Calculated properties

We ran HSE06 hybrid DFT on monoclinic BaCuAs2O7 in P2_1/c and found that its calculated energy gap is 4.34 eV.

We ran r2SCAN meta-GGA on Ni3Cu in Imm2 and found that its magnetization M is 0.47 μB/atom.

We ran r²SCAN+rVV10 shifted to the HSE06 gap on orthorhombic (HBr)2(HI) in Cmc2_1 and found that its direct-transition absorption onset at α = 1 × 10⁴ cm⁻¹ is 4.77 eV, its calculated absorption edge offset above E_g is 0.15 eV, its direct-transition absorption onset at α = 10 × 10⁴ cm⁻¹ is 4.92 eV, its direct absorption coefficient at 589 nm is 0.00 per μm and its maximum theoretical PV efficiency for a 0.5-micrometer-thick absorber (direct absorption only) is 0.0 %.

When tetragonal Ca2NiPt4Ge3 in P-4m2 is calculated with r2SCAN meta-GGA, the CIE 1976 lightness is 79, the CIE a* is 3, the b* value is 7 and the C* (CIELAB color) is 7.

We ran r²SCAN+rVV10 on monoclinic Cs5S2F in C2/c and found that its avg. Bader charge (Cs) is 0.77 e, its avg. Bader charge (S) is -1.48 e and its avg. Bader charge (F) is -0.89 e.

When rhombohedral Ti5Pt2C3 in R-3m is calculated with r2SCAN meta-GGA, the plasma energy is 3.88 eV, the square root of the mean-square Fermi velocity is 3.27 ×10⁵ m/s, the electrical resistivity times electron MFP is 11.6 ×10⁻¹⁶ Ω m², the minimum plasma frequency is 3.04 eV, the Drude plasma energy (maximum over directions) is 4.24 eV and the product of resistivity and electron mean free path along the most favourable axis is 9.85 ×10⁻¹⁶ Ω m².

We ran r²SCAN+rVV10 on Tl5I4Br in Immm and found that its splitting of the top two valence bands is 0.06 eV.

We ran r2SCAN meta-GGA on NaLiZn2H6 in C2/c and found that its electron effective mass m_n* (density of states) is 0.53 m_0, its electron effective density of states (Nc) at room temperature is 9.5e+18 cm^-3, its energy difference between the first and second conduction bands is 1.42 eV, its hole mass is 1.6 m_0, its hole DOS mass m_dh is 3.8 m_0 and its 300 K effective density of valence-band states N_V is 1.8e+20 cm^-3.

We ran r2SCAN meta-GGA on monoclinic Y2MgIrO6 in P2_1/c and found that its electron effective mass m_n* (density of states) is 14 m_0, its electron effective density of states (Nc) at room temperature is 1.3e+21 cm^-3, its energy separation to the next conduction band of the same spin is 0.00 eV, its hole mass is 5.1 m_0, its hole DOS mass m_dh is 9.8 m_0 and its 300 K effective density of valence-band states N_V is 7.7e+20 cm^-3.

We ran r2SCAN meta-GGA on tetragonal Sr2MnPt3As4 in P-4m2 and found that its theoretical density is 9.19 g/cm^3.

When orthorhombic Ni2SiAs in Pbca is calculated with r2SCAN meta-GGA, the average Bader volume of Ni is 11.7 Å3, the average Bader volume of Si is 12.0 Å3 and the average Bader volume of As is 17.2 Å3.

When tetragonal ZnFeGeO4 in P4_122 is calculated with r²SCAN+U shifted to the HSE06 gap, the static refractive index n(0) is 1.96, the optical permittivity ε_opt is 3.83, the n at 589 nm is 2.00, the birefringence Δn at long wavelengths is 0.007, the birefringence at a wavelength of 589 nm is 0.006 and the direct-transition absorption onset at α = 1 × 10⁴ cm⁻¹ is 3.52 eV.